First-principles data

When monoclinic SnSi4C2Ge3 [Cm, monoclinic] (uniaxial ε_[001] = +2%, ε_⊥ = 0) is calculated with PBEsol, the average nearest-neighbour interatomic distance is 2.078 Å, the shortest Si nearest-neighbour distance is 1.895 Å and the longest Si bond length in the first coordination shell is 2.088 Å.

When a nanosheet of Ti3S5Se (keeping the Hf3S5Se lattice) is calculated with r²SCAN, the electron affinity χ is 5.7 eV.